DFT results

Calculations on a slab model of the orthorhombic Pca21 ZrO2 (001) surface (free-standing, 8 cation layers) (polar direction c, 27 Å² surface cell with 1 H⁺ attached to the negative face and 1 OH⁻ to the positive face) with r2SCAN+rVV10 (remark: not checked against measurements) yield a mean cation q_Bader (cation layer 7 from the +P face) of 2.68 e and a mean cation q_Bader (cation layer 8 from the +P face) of 2.63 e. With r2SCAN+rVV10, we obtain for a free-standing (111) slab of monoclinic (P21/c) Hf0.5Zr0.5O2 with 10 cation layers (Hf planes alternating with Zr planes, no capping or adsorbates) (remark: not checked against measurements) a mean QTAIM charge of the cations in cation plane 7 from the surface with the higher vacuum level of 2.66 e, a mean QTAIM charge of the cations in cation plane 8 from the surface with the higher vacuum level of 2.66 e, a mean QTAIM charge of the cations in cation plane 9 from the surface with the higher vacuum level of 2.66 e and a mean QTAIM charge of the cations in cation plane 10 from the surface with the higher vacuum level of 2.63 e. With r2SCAN+rVV10, we obtain for a slab model of the orthorhombic Pca21 HfO2 (011) surface (free-standing, 8 cation layers) (polarization axis c, -3% applied biaxial strain, 1 OH⁻ bound to the positively poled surface and as many H⁺ to the negatively poled one per 35 Å² cell) (remark: not checked against measurements; it may have no barrier to the lower form; only metastable) a mean cation q_Bader (cation layer 7 from the +P face) of 2.66 e and a mean cation q_Bader (cation layer 8 from the +P face) of 2.61 e.